{"formula": "KZnP", "case": "(11-20) film, about 8 Å thick, with Cs for the outermost K", "xc": "N12", "electron affinity χ [eV]": 1.55}
{"formula": "Pt₂LaMg₂", "sg": "P4/mmm", "case": "neutral platinum on the lanthanum site (PtLa), 30-atom supercell, elemental reference states", "xc": "r²SCAN", "defect formation enthalpy ΔH_f [eV]": 2.62}
{"formula": "Al₃PdCa₂(10-10) slab", "sg": "P6₃/mmc", "case": "slab thickness = 9.7 Å", "xc": "vdW-DF3-opt2", "density of states within about 0.2 eV of the Fermi energy [states/eV per atom]": 0.534}
{"formula": "Al₂Ru₃Mo", "sg": "P4/mmm", "case": "nickel at the aluminum position (NiAl), 1 of 8 replaced", "xc": "AM05", "remark": "doubtful: it includes the strain energy of another functional's geometry", "substitutional energy [eV]": 2.21}